Calculated properties

formula, space group, case, theory, result
SiAsTe3, "R-3, rhombohedral", T = 300 K, r2SCAN+rVV10, third-order anharmonic force in classically sampled thermal configurations as a percent of the harmonic force 18; 100 × τ_4ph⁻¹/τ_total⁻¹ for heat-carrying modes 10; wave-like tunneling share of κL in percent 10
K3Ho(PO4)2, "P21/m, monoclinic", -, r2SCAN, highest lattice vibrational frequency 1133 cm^-1; highest zone-centre LO frequency 1133 cm^-1; average phonon wavenumber 409 cm^-1; Debye temperature θD from the average phonon frequency 784 K; widest phononic band gap 316 cm^-1; zero-point vibrational energy (ZPVE) 76.0 meV/atom